Simulation summary

Q: What does HSEsol+SOC give for La8Sb3As2S3 (C2/m) (-1% uniaxial strain along [001])?
A: The density of states within about 0.4 eV of the Fermi level is 0.303 states/eV per atom.

Task: estimate the r2SCAN result for TlAgPdZr (F-43m).
Answer: density of states within about 0.2 eV of the Fermi level 0.366 states/eV per atom and mean Fermi velocity 5.441 10⁵ m/s